{"formula": "cupric oxide", "sg": "C2/c, no. 15", "case": "temperature: 100", "xc": "r2SCAN+U", "four-phonon contribution to the total scattering rate of heat-carrying phonons at 100 K (BTE, r2SCAN+U) [%]": 1.6, "r2SCAN+U BTE phonon MFP at 50% thermal conductivity accumulation at 100 K [nm]": 568.0}